Crystal; Symmetry; Case; Method; Remark; Result; measured
NaBiF4; R-3m; -; GW (G0W0 from PBE); -; theoretical band gap 7.0 eV; -
PtFe; R-3m; -3% biaxial strain in the (0001) plane; MEAM (force field); not the ground state; "energy relative to the unstrained cell 31.14 meV/atom; mean in-plane stress, positive in tension -13.08 GPa"; -
ZrGeO4; #65; +3% [100] uniaxial strain; rigid-ion Morse (force field); -; "energy relative to the unstrained cell 10.37 meV/atom; uniaxial stress, positive in tension 9.850 GPa"; -
Al3YO6; #148; -; DFT (PBEsol); -; bulk modulus 170 GPa; -
AlZn2Ni3; #123; -2.4% [110] uniaxial strain; DFT (PBE); -; theoretical band gap 0.0 eV; -
Pt3CoHf2Si4; #21; -; DFT (PBE); -; volume 15 Å³ per atom; -
Al3As2Sb; #156; +0.5% (0001) biaxial strain; DFT (PBEsol); without LO-TO splitting; highest zone-center phonon frequency 370 cm⁻¹; -
SnSi5Ge6; C2; -; DFT (PBE); -; volume 23 Å³ per atom; -
R-Nb2O5; #12; -1% (001) biaxial strain; SevenNet-0 (machine-learned potential); -; "energy relative to the unstrained cell 3.078 meV/atom; mean in-plane stress, positive in tension -3.337 GPa"; -
ordered Hf0.5Zr0.5O2; #115; -1.5% (001) biaxial strain; DFT (PBE); -; lowest optical phonon at the zone centre (negative if imaginary) 89.23 cm⁻¹; -
WVC2; #25; under biaxial strain of -4.5% in the (001) plane, other dimensions fixed; optB88-vdW; -; theoretical band gap 0.0 eV; -
ordered KCl0.5Br0.5; #123; under 1.5 GPa; DFT (PBE); -; "lattice constant a 4.505 Å; lattice constant c 6.371 Å; density 2.486 g/cm³; mean distance to the nearest neighbour 3.185 Å; shortest distance from Br to its first shell of neighbours 3.185 Å; longest distance from Br to its first shell of neighbours 3.186 Å"; -
Pt; #225; -; DFT (PBE); -; bulk modulus 251 GPa; bulk modulus = 282.7 GPa (298 K)
ordered Mg0.4Hg0.6Te; #44; -; DFT (PBEsol); -; "lattice constant a 4.612 Å; lattice constant b 22.97 Å; lattice constant c 6.438 Å; density 6.273 g/cm³; mean distance to the nearest neighbour 2.798 Å; shortest distance from Te to its first shell of neighbours 2.786 Å"; -
Mo3Ru5; #155; -; AM05; -; volume 14 Å³ per atom; -
InScY2N4; #160; -; DFT (PBE); -; mean electron effective mass 0.37 electron masses; -
NbRuN2; #123; -; SevenNet-l3i5 (machine-learned potential); doubtful: the cell is unstable against strain in DFT; "elastic constant C11 242.6 GPa; elastic constant C12 264.4 GPa; elastic constant C13 190.2 GPa; elastic constant C33 520.7 GPa; elastic constant C44 -29.10 GPa"; -
SiGe7; Pmm2; +1% biaxial strain in the (001) plane; DFT (PBE); -; "energy relative to the unstrained cell 2.186 meV/atom; mean in-plane stress, positive in tension 1.476 GPa"; -
Ru4GeSi3; R3; -; DFT (PBE); -; formation energy -0.5 eV per atom; -
ordered Sn0.5Si0.5O2; #113; with the lattice vectors of SnGeO4; HSE06@PBE; -; theoretical band gap 2.6 eV; -
Mn2YO4; #166; -; DFT (PBE); -; "density 4.828 g/cm³; mean distance to the nearest neighbour 2.074 Å; lattice constant a 6.348 Å; lattice constant c 15.54 Å; shortest distance from Mn to another atom 2.052 Å"; -
Pt4SiHf3; #6; -; DFT (PBEsol); -; formation energy -1.0 eV per atom; -
ordered InSb0.5As0.5; #160; -; DFT (PBE); -; "density 5.358 g/cm³; mean distance to the nearest neighbour 2.742 Å; lattice constant a 4.540 Å; lattice constant c 44.42 Å; mean distance from the Sb site to its 4 nearest neighbours 2.834 Å"; -
FeMgO3; #148; -; r2SCAN meta-GGA; -; "density of states within about 0.2 eV of the Fermi level 0.586 states/eV per atom; spin polarisation near the Fermi level -100 %; largest spin moment on one atom 1.762 μB"; -